Calculated properties

compound  symmetry  case  functional  remark  result
bixbyite In2O3  -  In vacancy defect complexed with substitutional N on the O site, on In bonded to 6 O at 2.19 Å on average, magnetization 1 μB per cell at charge +1 and 2 μB per cell at charge 0, not the lowest-energy form at charge +1  r²SCAN  one charge is never the lowest (negative U); the host also self-traps holes; such energies were too low in their lab check  vertical emission energy for radiative capture of a hole by the defect in charge state 0 0.13 eV
Sc(Me-amd)Cp2 adsorbed on Al/Sc-terminated Al3Sc(111) precovered with 15.3 Al per nm²  -  2.03 nm² cell, Me-amd: N,N'-dimethylacetamidinate  rev-vdW-DF2  this method missed its lab check on clean surfaces; the surface itself rearranges; the layer rearranges into a higher form than its reference, and a lower one may exist; the clean surface was searched harder than the layer  adsorption energy relative to that on the clean surface (positive = destabilized) 0.29 eV
reaction N2* → 2 N* on Al/Cu-terminated θ-CuAl2(101)  -  -  optB88-vdW//rev-vdW-DF2  the same calculation in rev-vdW-DF2 missed its lab check  activation energy from the adsorbed reactant 0.25 eV; apparent activation energy relative to the gas-phase reactant 0.13 eV
NiSi  Pnma  substitutional vanadium on the Ni site  PBEsol on r2SCAN geometries  not checked against measurements  dissolution energy of V with elemental bulk V and Ni as reference states 1.36 eV
Ni monomer at a close-packed step on Pt(100)  -  -  transition-state theory on RPBE with r2SCAN+rVV10's prefactor  the same calculation in r2SCAN+rVV10 missed its lab check on barriers; the prefactor is assumed, and may be tenfold off  rate constant k(25 °C) per path for descent of the step by the exchange mechanism 0.064 s⁻¹; rate constant k(100 °C) per path for descent of the step by the exchange mechanism 38 s⁻¹; rate constant k(250 °C) per path for descent of the step by the exchange mechanism 55000 s⁻¹; rate constant k(400 °C) per path for descent of the step by the exchange mechanism 3.1e+06 s⁻¹
a-InGaZnO (In:Ga:Zn = 1:4:1)  -  Ga atom (neighbours O at 1.81, 1.82, 1.86 and 1.89 Å; nearest metal Zn at 2.92 Å; 2.44 Å from the defect) at interstitial H (charge +1; as a hydroxyl; nearest metals Ga at 2.4 Å, In at 2.7 Å, Ga at 3.0 Å, Zn at 3.1 Å and Ga at 3.4 Å)  HSE06 ΔSCF on r2SCAN geometries  not checked against measurements; a learned potential made the glass; without the cell's charged background, about 0.2 eV higher per unit of positive charge  Ga 2p BE shift vs. mean Ga BE of the defect-free film 0.09 eV
N on O's site with added F near the interface of amorphous SiO2 on amorphous InGaZnO4  -  6.5 Å into the amorphous InGaZnO4 from interface 1  HISS  one site in one model; the glass itself may hold the carrier; includes a wider rearrangement of the stack; an unsure charge correction; its depth differs with its charge; the same calculation in HSE06 missed its lab check  (+3/-2) charge transition level above the a-InGaZnO4 VBM 2.82 eV
(0001) face of beta-Si3N4 with surface densities of 6.0 nm⁻² F and 6.0 nm⁻² NH  -  C atom (bonded to 3 H and O; one of 4 alike) of intact adsorbed Hf(OMe)4, adsorbate coverage of 0.67 per nm²  r2SCAN+rVV10  at best metastable, as a reacted form is lower  length of the shortest carbon–hydrogen bond 1.09 Å; max. C-H bond distance 1.10 Å; carbon–oxygen bond length 1.41 Å; vertical distance above the highest heavy atom of the adsorbate-free surface 2.3 Å
a-InGaZnO4 terminated by OH at an areal density of 6.9 nm⁻²  -  band of the Mo-O stretch of OH bonded to Mo (mixed with the bend of OH bonded to Ga; Mo-O stretch of O bonded to Ga and Mo; one mode per cell) at the reacting site after the step O-MoO2Cl* + H2O → O-MoO2(OH)* + HCl (earlier: MoO2Cl2 binds at O-H and loses Cl as HCl), cell area 1.2 nm²  r2SCAN+rVV10  one small patch, and a learned potential made the glass; the product may have lower forms  mean internuclear distance r of the bonds taking part in the stretch 1.832 Å; axial component of the bond's Cartesian interatomic force constant 26.7 eV/Å²; share of the assigned vibration in the band 28 %
Ta diffusion along the Σ5 (001) twist grain boundary in fcc Rh  -  -  RPBE  the same calculation in r2SCAN missed its lab check; may depend on the cell's width  activation energy in the easiest direction minus the bulk value -1.65 eV; Qgb − Qv + E_seg (minimum over directions, E_seg < 0 for segregation) -1.82 eV
rhombohedral InGaZnO4 (R3m) with Y substituting for 11.1% of the Zn (1.4×10²¹ dopants per cm³)  -  gallium and zinc occupying different crystal layers, neutral dopant superlattice, r2SCAN cell parameters of the undoped host, SOC excluded  HSE06 on r2SCAN geometries  not checked against measurements  rms electron–impurity matrix element times supercell volume at momentum transfer 0.73 Å⁻¹, 1.51 eV from the band edge 5 eV Å³
cleavage of the Si–O bond in the Al silicate model cluster SiF3-OAl(OH)2(H2O) by aqueous H3PO4  -  3 additional explicit H₂O, etchant at 1 mol L⁻¹, associative reaction path  r2SCAN-D4/SMD//B3LYP-D4  this method missed its lab check; includes the metal's uptake of water; the metal may hold too few waters; forms with a further bridge, which can be much lower, were left out  Gibbs energy ΔG at 25 °C of the third intermediate (an adduct) referenced to infinitely separated reactants -30.1 kJ/mol; G_rel of the 4th TS (H transfer, 25 °C, zero at separated reactants) -8.9 kJ/mol; relative Gibbs energy of intermediate 4 (adduct, 25 °C, separated reactants taken as zero) -28.9 kJ/mol; ΔG_rel of the fifth saddle point vs. separated reactants, Si-O breaking with H transfer, 25 °C 3.3 kJ/mol; ΔG of the product complex vs. separated reactants (25 °C) -22.1 kJ/mol
Si(100)-(2×1):H (one H per dimer atom)  -  reaction Si-H* + Ti(C5Me5)(OMe)3 → Si-Ti(C5Me5)(OMe)2* + MeOH (ligand exchange on a hydrogen-ended surface), 1.18 nm² supercell  HSE06-D3(BJ)//r2SCAN+rVV10  not checked against measurements  initial-state adsorption energy ΔE_ads (negative if energetically favourable) -0.86 eV; E(separated products) − E(separated reactants) 0.23 eV; overall reaction energy at the most favourable site found (isolated reactants → isolated products) -0.03 eV; energy change on going from infinitely separated reactants to surface-bound products, before any desorb 0.17 eV; energy cost of releasing the product molecule from the surface into the gas phase 0.07 eV
a free-standing (111) film of 6 cation layers cut from polar orthorhombic (Pca21) HfO2  -  polar axis c, with 1 × (OH⁻ added on the positive face and H⁺ added on the negative face), doped with 1 Ti for Hf per 45 Å² cell, dopants in the outermost cation layer at the polarization's positive face  r2SCAN on r2SCAN+rVV10 geometries  not checked against measurements  solution energy E_sol referenced to rutile-phase TiO2 and monoclinic HfO2 0.016 eV per Ti
C54-TiSi2(111) surface step Si3H8(a) → SiH3SiH2SiH2(a) + H(a) (Si-terminated, 3.7 N(CH3)2/nm² preadsorbed)  -  surface cell area 1.36 nm²  r2SCAN+rVV10//rev-vdW-DF2  the same calculation in rev-vdW-DF2 missed its lab check on clean surfaces' barriers; the surface itself rearranges; the layer rearranges into a higher form than its reference, and a lower one may exist; any barrier to entering the layer is left out  apparent activation energy relative to the gas-phase reactant 0.62 eV
single F atom on freestanding graphene with one C monovacancy  -  -  r2SCAN+rVV10  barely checked against measurements  ΔE_trap at the deepest site (relative to a pristine-sheet adatom, negative if trapped) -2.91 eV
bare W(110) slab  -  O atom (bonded to C, and to W of the surface) of intact adsorbed W(CO)6, adsorbate coverage of 0.88 per nm²  PBEsol ΔSCF on r2SCAN+rVV10 geometries  its lab check passed, but had no case like this; partly dissociated, with a bond stretched by over 18%; at best metastable, as a reacted form is lower  O 1s BE (vs. EF, one-point calibration to experiment) 531.21 eV
m-ZrO2  -  substitutional Ta on the Zr site complexed with substitutional Ga on the Zr site, charge +1, spin 1/2, about C1 symmetry, nucleus: O with 1 Ga at 1.91 Å and 2 Zr at 2.04 to 2.15 Å, 2.74 Å from the atom with the most spin  DD-PBE0 on HSE06 geometries  a lower, rearranged state exists  isotropic ¹⁷O hyperfine constant A_iso -4.09 MHz; ¹⁷O anisotropic hfi parameter (A∥ − a)/2 -4.62 MHz; ¹⁷O nuclear quadrupole coupling e²Qq/h -2.44 MHz; spin density integrated over the atom's Voronoi cell 0.024 electrons
otherwise H-covered Si(001)-2×1  -  reaction GeH3* + H* → GeH2* + H2(g) (elimination from an adsorbed fragment; the group's H leaves with the other site's H) at the two atoms of one dimer (Ge-GeH3 and Ge-H), 2.36 nm² cell  HSE06-D3(BJ)//r2SCAN+rVV10 with a ωB97M-V cluster correction  not checked against measurements; the path's product lies well above the lowest  reverse barrier from the adsorbed products 0.20 eV
tetragonal GeO2  -  substitutional Sc on the Ge site, charge 0, spin 1/2, about Cs symmetry, nucleus: Sc with 6 O at 1.96 to 2.16 Å, part of the defect, 2.16 Å from the atom with the most spin  DD-PBE0 on HSE06 geometries  not checked against measurements  nuclear quadrupole coupling constant of ⁴⁵Sc -23.7 MHz
Br-modified Al(111) (4.8 Br nm⁻² added to the bare surface)  -  recoil ejection of AlBr from the surface, kick along the outward normal to the group AlBr as a whole with ligands that it shared with its neighbours, which has 7 Al-Al and 1 Br-Al bonds to the surface and whose Al lies 3.38 Å below the highest atom, 0.83 nm² cell at 0 K  r2SCAN molecular dynamics  not checked against measurements  estimated outward kinetic energy of the ejected AlBr after a recoil of 3.276 eV 0.07 eV; estimated outward kinetic energy of the ejected AlBr after a recoil of 3.357 eV 0.17 eV; estimated outward kinetic energy of the ejected AlBr after a recoil of 3.607 eV 0.43 eV; estimated outward kinetic energy of the ejected AlBr after a recoil of 4.275 eV 0.95 eV
BiSbTe3  P2/m  Pd in an interstitial position, alloy with ordered site occupancies  DD-RSH-CAM  a lower state may be missing; a further charge may be stable; this method missed its lab check  single stable charge state of the dopant 0.00 e
gas-phase reaction MoO2Br2 + SiCl(OSiH3)3 → MoO2BrCl + SiBr(OSiH3)3  -  second reactant: a molecular model of a chloride; surface modeled: silica  transition-state theory with Eckart tunneling on PBE0-D3(BJ)//ωB97X-D3(BJ)  not checked against measurements  log10(k∞/cm³ molecule⁻¹ s⁻¹) at 100 °C -32.7; log10(k∞/cm³ molecule⁻¹ s⁻¹) at 200 °C -29.4; log10(k∞/cm³ molecule⁻¹ s⁻¹) at 300 °C -27.1; log10(k∞/cm³ molecule⁻¹ s⁻¹) at 400 °C -25.6
bare Co(0001)  -  Sn atom (bonded to 3 Co of the surface) of reacted SnCl4 (split into Sn (on Co) and 4 × Cl (on Co)), coverage 1.19 per nm²  r2SCAN on r2SCAN+rVV10 geometries  other products may be lower  ground-state q_Bader(Sn) 0.45 e; Sn Bader charge (core-hole state, incl. hole charge) 0.17 e; Sn local magnetic moment (spin part, ground state) -0.21 μ_B; Sn atomic spin moment (core-hole state) -0.04 μ_B; adsorbate Bader electron gain in the core-hole state (overstates charge transfer) 1.26